First-principles data

Rh-Ni compound RhNi3 (#139) by RPA@PBEsol (remark: doubtful: it includes the strain energy of another functional's geometry) → formation energy 0.02 eV/atom
strontium zinc copper arsenide SrZnCu2As2 (#164) by HSE → formation energy -0.52 eV/atom
Co-Fe-Cu compound CoFe2Cu2 (#10) by PET-OMat-S (machine-learned potential) → formation energy 0.12 eV/atom
ordered Ba0.5Ca0.5LiP (#164) by r²SCAN+D3(BJ) (remark: doubtful: it includes the strain energy of another functional's geometry) → formation energy -1.17 eV/atom